| formula | symmetry | system | method | remark | energy of substitution [eV] |
|---|---|---|---|---|---|
| Sc4RhPt2Pd | R-3m | Al_Pt defect, 1 in 8 | BEEF-vdW | - | 1.59 |
| ordered AlAs0.125Sb0.875 | P3m1 | Se_Sb defect (site 2 of 7), 1 in 21 | DFT (PBEsol) | doubtful | -0.28 |
| galena (PbS) | - | Mg_Pb defect, 1 in 16 | r²SCAN+rVV10 | - | -1.41 |
| VRh3 | Pm-3m | In substituting for V, 1 in 8 | HSE06 hybrid DFT | doubtful: it includes the strain energy of another functional's geometry | 0.54 |
| SnPSe3 | Pc | Si substituting for P (site 1 of 2), 1 in 8 | HSE06 hybrid DFT | doubtful: this method may have relaxed the cell to another structure than the given one | -0.03 |
| Rb2CuAuCl2Br4 | I4/mmm | Te_Br defect, 1 in 12 | SOGGA | doubtful: it includes the strain energy of another functional's geometry | 2.03 |
| alpha-P3N5 | C2/c | As substituting for N (site 2 of 3), 1 in 20 | DFT-LDA | doubtful: it includes the strain energy of another functional's geometry | 4.19 |
| Heusler FeCo2Ge | Fm-3m | Zn substituting for Fe, 1 in 8 | PET-OMat-S (machine-learned potential) | - | -0.02 |
| full-Heusler MnCo2Al | - | Zn_Mn defect, 1 in 8 | DFT (PBEsol) | - | 0.45 |
| ordered Ta0.625Nb0.375C | P4/mmm | Pb_Ta defect (site 2 of 2), 1 in 10 | HSE06 hybrid DFT | - | 8.34 |
| CuGe3As4 | Pmn21 | Sb_As defect (site 1 of 3), 1 in 16 | r2SCAN meta-GGA | - | 0.42 |
| ferroelectric LiNbO3 | - | Se_Nb defect, 1 in 8 | HSE06 hybrid DFT | - | 9.08 |
| Ba3AlO5 | I4/mcm | Pb substituting for Al, 1 in 8 | r2SCAN meta-GGA | - | 5.27 |
| CaCo2SiGe | I4mm | Zn_Si defect, 1 in 5 | MACE-MPA-0 (machine-learned potential) | - | 1.59 |
| Ca2IrNiO6 | C2/m | Pt_Ir defect, 1 in 4 | r²SCAN+rVV10 | doubtful: it includes the strain energy of another functional's geometry | 1.66 |
| Ni6PtGe4 | P3m1 | Sb_Ge defect (site 1 of 4), 1 in 12 | r2SCAN meta-GGA | - | -0.23 |
| Cd2OS | Pnma | Cu_Cd defect (4-fold site), 1 in 16 | MACE-MPA-0 (machine-learned potential) | doubtful: it relaxed to a cell whose proportions differ from the given one's by over 8% | 1.19 |
| Al6Ge5 | R-3c | Ni substituting for Al, 1 in 24 | DFT-LDA | doubtful: it includes the strain energy of another functional's geometry | 0.77 |
| MgHf4InC2 | P-6m2 | Sn_In defect, 1 in 4 | HSE06 hybrid DFT | - | -0.32 |
| Co2Al5 | P63/mmc | Sn substituting for Co (12-fold site), 1 in 8 | MACE-MPA-0 (machine-learned potential) | - | 3.25 |
| TiCr2 | Fd-3m | As_Cr defect, 1 in 16 | optB86b-vdW | doubtful: it includes the strain energy of another functional's geometry | -1.05 |
| Zr6FeBi2 | P31m | Sb substituting for Bi, 1 in 6 | r²SCAN+SOC | doubtful: it includes the strain energy of another functional's geometry | -1.06 |
| ordered Cd0.5Hg0.5Se0.5Te0.5 | P3m1 | Sb_Se defect (site 1 of 3), 1 in 9 | optB86b-vdW | doubtful: it includes the strain energy of another functional's geometry | 1.21 |
| Ti3C2Si MAX phase | - | Na_Si defect, 1 in 8 | DFT (PBEsol) | - | 3.16 |
| ordered In0.25Ga0.375Al0.375Sb | P1 | Sn_Sb defect (site 6 of 8), 1 in 16 | MACE-MPA-0 (machine-learned potential) | - | 0.53 |
| Ti12AgZn3 | P4/mmm | Au_Zn defect (site 2 of 2), 1 in 6 | HSE06 hybrid DFT | - | -0.65 |
| ordered Mg0.75Hg0.25Te | P-43m | Se_Te defect, 1 in 16 | DFT-LDA | doubtful: it includes the strain energy of another functional's geometry | -0.46 |
| Y3Sc5N8 | C2/m | C_N defect (site 1 of 4), 1 in 16 | PET-OMat-S (machine-learned potential) | - | 3.80 |
| Co2AlSi2 | P-3m1 | Sb substituting for Al, 1 in 6 | r2SCAN meta-GGA | - | 2.58 |
| Cs2NbSeCl5 | I4mm | Br_Se defect, 1 in 4 | r²SCAN+D3(BJ)-ATM | - | -0.91 |
| Cu3SbSe4 | I-42m | Li substituting for Cu (site 1 of 2), 1 in 12 | DFT (PBEsol) | - | -1.47 |
| L12 Ni3Ge | - | Bi_Ge defect, 1 in 8 | PET-MAD-S 1.6 (machine-learned potential) | - | 2.28 |